{"compound": "gas-phase ligand exchange Pt(acac)2 + SiH(CH3)3 → PtH(acac) + Si(CH3)3(OC(CH3)(CHC(CH3)(O)))", "system": "acac: acetylacetonate", "method": "ωB97X-D3(BJ)", "Pt–O bond distance (reacting bond, first reactant) [angstrom]": 1.99, "Mayer's bond order for the reacting platinum-oxygen bond in the first-listed reactant": 1.21, "Pt Hirshfeld charge (first reactant) [e]": 0.34, "reacting Si-H bond distance in reactant 2 [angstrom]": 1.49, "Mayer bond index for the Si-H bond that reacts in the second reactant": 0.94, "charge on the silicon centre in the second reactant by Hirshfeld partitioning [e]": 0.36}
{"compound": "vapor-phase exchange reaction [Pt(acac)2] + SiH2Cl2 → [PtH(acac)] + SiHCl2OC(CH3)(CHC(CH3)(O))", "system": "acac: acetylacetonate", "method": "ωB97X-D3(BJ)", "Pt–O bond distance (reacting bond, first reactant) [angstrom]": 1.99, "Mayer's bond order for the reacting platinum-oxygen bond in the first-listed reactant": 1.21, "Pt Hirshfeld charge (first reactant) [e]": 0.34, "reacting Si-H bond distance in reactant 2 [angstrom]": 1.47, "Mayer bond index for the Si-H bond that reacts in the second reactant": 0.94, "charge on the silicon centre in the second reactant by Hirshfeld partitioning [e]": 0.35}